First-principles data

With r2SCAN+rVV10, we obtain for orthorhombic Pca2₁ ZrO2 (coherent with the (001) plane of the polar phase at +2% biaxial strain, in its own most stable orientation) an ECN of Zr of 6.6, a mean bond length at Zr sites of 2.155 angstrom, an ECN of O of 3.4 and a mean bond length at O sites of 2.154 angstrom.